Simulation summary

PET-OMat-S (machine-learned potential) run on AlCo3W2 in Cmmm, -3.6% biaxial strain in the (001) plane finished: energy relative to the unstrained cell = 35.74 meV/atom, mean in-plane stress, positive in tension = -11.70 GPa
AM05 run on AlInP2 in P-4m2, +3% biaxial strain in the (001) plane, other dimensions held finished: energy relative to the unstrained cell = 19.81 meV/atom, mean in-plane stress, positive in tension = 4.431 GPa
WC run on InAg2BS4 in I-4, +3% biaxial strain in the (001) plane, other dimensions held finished: energy relative to the unstrained cell = 16.79 meV/atom, mean in-plane stress, positive in tension = 4.380 GPa
r2SCAN+D3(BJ)+SOC run on Cd3HgO4 in Pmmm, +1.5% uniaxial strain along [010] finished: energy relative to the unstrained cell = 0.970 meV/atom, uniaxial stress, positive in tension = 1.616 GPa